Computed values

- fluorinated α-Al2O3(0001), with 15.3 bridging F per nm², surface Al atom (bonded to 2 F and 3 O, and to N of the adsorbate; 0.8 Å below the adsorbate-free surface's top heavy atom; one of 2 alike) beside reacted NH (turned into FHN (with F from the slab, on Al)), coverage 0.73 per nm²: HSE06 ΔSCF on r²SCAN+rVV10 geometries (remark: its lab check passed, but had no case like this; other products may be lower) core-level Al 2p3/2 binding-energy shift (relative to the substrate's own line) -0.16 eV